{"formula": "Sc on Hf's site near the interface of monoclinic HfO2(001) on amorphous SiO2", "case": "1.1 Å into monoclinic HfO2 from interface 2, site bonded to 7 O", "xc": "DFT (r2SCAN)", "remark": "one site in one model; involves a charge at which the stack's own anions bond to each other; the same calculation in HSE06 missed its lab check", "ε(+1/-1) − E_VBM (monoclinic HfO2) [eV]": 0.46}